First-principles data

[r2SCAN] ZnTe in F-43m: volumetric mass density = 5.61 g/cm³, E_hull (compound itself excluded from the hull) = -402 meV atom⁻¹, cohesive energy of the solid = 2.44 eV atom⁻¹; vs expt.: density = 5.636 g/cm³ (300 K), cohesive energy = 2.28 eV per atom (heats of formation)
[HSE06] W3Sb2O12 in P2_1/c, monoclinic (remark: without LO-TO splitting): highest phonon wavenumber at q = 0 (without LO–TO splitting) = 1024 cm-1
[HSE06] loellingite iron diarsenide: computed smallest direct gap = 1.73 eV
[r2SCAN] Ag6Ba5 in Cmmm, orthorhombic: enthalpy of formation = -0.26 eV atom⁻¹
[Boltzmann equation in PBEsol] Y3LaS6 in P2_1/m, monoclinic, temperature: 300: PBEsol-BTE ⟨κ_lat⟩ at 300 K = 3.66 W/(m·K), lattice thermal conductivity along the least conductive direction at 300 K (BTE, PBEsol) = 2.67 W/(m·K), max/min anisotropy ratio of κ_lat at 300 K from Boltzmann transport calculations using the PBEsol functional = 1.81, average fractional linewidth Γ/ω at T = 300 K from the phonon BTE with PBEsol force constants = 1.49 %, interband tunnelling share of κ_lat at 300 K (Boltzmann equation, PBEsol functional) = 6.08 %
[r2SCAN] YCI in C2/m: spectral width of the transparent region above the lowest plasmon frequency = 0.35 eV, width of the photon-energy interval showing hyperbolic behaviour = 1.82 eV, chroma C* = 17, lightness in CIE L*a*b* colour space = 55, a* = 16, b* = 5
[r2SCAN] cubic cadmium(II) sulfide in F-43m, cubic, (211)-oriented surface: surface energy γ = 0.63 J/m2
[HSE06] fergusonite lutetium orthoniobate: static dielectric constant κ = 20.0; vs expt.: static permittivity = 17.4 (ceramic, microwave frequency (GHz))
[a calculation of effective masses (r2SCAN on HSE06's structure, without spin-orbit coupling)] Hf2(CN2)N2 in P-3m1: absolute CBM offset between spin channels = 0.00 eV, vertical energy gap from the conduction band edge to the next band up = 1.38 eV, minimum splitting between the top two valence bands near the VBM = 0.60 eV, hole effective mass in the lightest direction = 0.65 m_e, highest hole effective mass in any crystal direction = 3.06 m_e, absolute VBM offset between spin channels = 0.00 eV
[r2SCAN+rVV10] CdCa3O4 in Cmmm, orthorhombic: volumetric mass density = 4.59 g/cm³, E_hull (compound itself excluded from the hull) = 1 meV atom⁻¹, cohesive energy of the solid = 5.22 eV atom⁻¹
[r2SCAN] Ir3Re in P6_3/mmc, hexagonal, (30-31)-oriented surface: work function φ = 5.34 eV
[a symmetry test for piezoelectricity] FeMg3O4 in Pm-3m, cubic: highest piezoelectric coupling k² for thickness-longitudinal vibration = 0.0 %, maximum longitudinal piezoelectric strain coefficient = 0.0 pC/N, absolute c-axis piezoelectric strain coefficient d_33 = 0.0 pC/N, piezoelectric coefficient e_33 along the direction of its maximum = 0.00 C/m2, largest thin-film transverse piezoelectric coefficient e31,f = 0.00 C/m2, piezoelectric voltage coefficient g_33 along the direction of its maximum = 0.0 mV m/N